Simulation summary

InMg2SbO6 [R3, no. 146]; SevenNet-0+D3(BJ) (machine-learned potential); G_VRH 71.07 GPa; VRH-averaged elastic modulus E 184.7 GPa; elastic stiffness c11 263.6 GPa; elastic stiffness c12 118.5 GPa; elastic stiffness c13 99.88 GPa; elastic stiffness c33 226.0 GPa
Co7Ge [Fm-3m, no. 225]; SevenNet-l3i5 (machine-learned potential); G_VRH 66.15 GPa; VRH-averaged elastic modulus E 174.9 GPa; elastic stiffness c11 197.1 GPa; elastic stiffness c12 146.8 GPa; elastic stiffness c44 123.5 GPa; Voigt-Reuss-Hill Poisson ratio ν_VRH 0.322
Al3GaP3Sb [R3m, no. 160]; GFN1-xTB (tight binding); G_VRH 30.19 GPa; VRH-averaged elastic modulus E 79.33 GPa; elastic stiffness c11 117.1 GPa; elastic stiffness c12 51.92 GPa; elastic stiffness c13 44.48 GPa; elastic stiffness c33 123.2 GPa
Ru2BiScO6 [C2/m, no. 12]; MACE-MPA-0 (machine-learned potential); G_VRH 54.92 GPa; VRH-averaged elastic modulus E 148.8 GPa; Voigt-Reuss-Hill Poisson ratio ν_VRH 0.355; isotropic aggregate VP 5.670 km/s; vt (polycrystal) 2.691 km/s; elastic Debye temperature θD 392.7 K